DFT results

r2SCAN gives SrMgCu2Ge2 (strontium magnesium copper germanide) [P-3m1] a phonon-induced electrical resistivity parallel to the basal plane at 300 K of 16.73 μΩ·cm, a phonon-limited resistivity along the c axis at 300 K of 30.91 μΩ·cm, an electron-phonon interaction constant lambda of 0.385 and an electron MFP at 300 K of 8.308 nm.